Simulation summary

Task: estimate the CHGNet 0.3.0 (machine-learned potential) result for Rb2PtS2 in Immm (uniaxial [100] strain of -2.4%).
Answer: energy relative to the unstrained cell 2.888 meV/atom and uniaxial stress, positive in tension -1.179 GPa

Q: What does GFN1-xTB (tight binding) give for Ge3Sn in P-3m1 ((0001) in-plane biaxial strain of +1.6%, no out-of-plane cell relaxation)?
A: The energy relative to the unstrained cell is 5.477 meV/atom and the mean in-plane stress, positive in tension is 2.022 GPa.

Q: What does optB88-vdW give for WMo3S8 in Imm2 (-1% biaxial strain in the (010) plane)?
A: The energy relative to the unstrained cell is 3.103 meV/atom and the mean in-plane stress, positive in tension is -2.715 GPa.

Q: What does PET-OMat-S (machine-learned potential) give for FeCo4 in C2/m (+3% uniaxial strain along [100])?
A: The energy relative to the unstrained cell is 8.020 meV/atom and the uniaxial stress, positive in tension is 7.382 GPa.

Q: What does PET-OMat-S (machine-learned potential) give for Ni2AgCu3 in Pm (+2.4% (001) biaxial strain)?
A: The energy relative to the unstrained cell is 11.41 meV/atom and the mean in-plane stress, positive in tension is 5.782 GPa.

Q: What does MACE-MPA-0 (machine-learned potential) give for RuCo11 in Pmm2 (-2% (001) biaxial strain)?
A: The energy relative to the unstrained cell is 11.50 meV/atom and the mean in-plane stress, positive in tension is -8.666 GPa.

Task: estimate the r²SCAN result for a nanosheet of SnSb2Te4 (in-plane εxx = εyy = +3%).
Answer: energy relative to the unstrained cell 13.54 meV/atom and mean in-plane stress, positive in tension 2.910 N/m

Q: What does GGA-PBEsol give for Ga4AlAs4Sb in Imm2 (uniaxial [001] strain of -2.4%)?
A: The energy relative to the unstrained cell is 2.983 meV/atom and the uniaxial stress, positive in tension is -1.595 GPa.

Q: What does GGA-PBE give for KLiSe in P4/nmm (uniaxial [100] strain of +1.6%)?
A: The energy relative to the unstrained cell is 0.781 meV/atom and the uniaxial stress, positive in tension is 0.633 GPa.

Task: estimate the PET-OMAD-S (machine-learned potential) result for SiGe in P3m1 (-1.5% uniaxial strain along [1-100], other dimensions held).
Answer: energy relative to the unstrained cell 2.069 meV/atom and uniaxial stress, positive in tension -2.137 GPa

Q: What does GGA-PBEsol give for W3Mo in P2/m (+1.5% uniaxial strain along [100]) (remark: doubtful)?
A: The energy relative to the unstrained cell is 3.726 meV/atom.

Q: What does SevenNet-0 (machine-learned potential) give for α-quartz GeO2 in P3221 (-1.5% uniaxial strain along [1-100])?
A: The energy relative to the unstrained cell is 0.498 meV/atom and the uniaxial stress, positive in tension is -0.746 GPa.